Simulation summary

When a Cl atom (bonded to Ta; Cl-Ta 2.29 Å; one of 2 alike) of intact adsorbed TaCl5 on amorphous InGaZnO4 with 6.9 OH groups/nm² (0.86 nm⁻² coverage) is calculated with PBEsol ΔSCF on r2SCAN+rVV10 geometries (remark: not checked against measurements; one small patch, and a learned potential made the glass; the surface is metastable, as it has a lower form; at best metastable, as a reacted form is lower; a bond of the surface opens), the core-level Cl 2p3/2 binding-energy shift relative to Cl bonded to Ta in gaseous TaCl5, a mean over 5 such atoms is -2.03 eV.
When a Cl atom (bonded to Ta; Cl-Ta 2.32 Å) of intact adsorbed TaCl5 on bare monoclinic HfO2(-111) (coverage 0.76 per nm²) is calculated with HSE06 ΔSCF on r2SCAN+rVV10 geometries (remark: not checked against measurements), the core-level Cl 2p3/2 binding-energy shift relative to Cl bonded to Ta in gaseous TaCl5, a mean over 5 such atoms is -2.15 eV.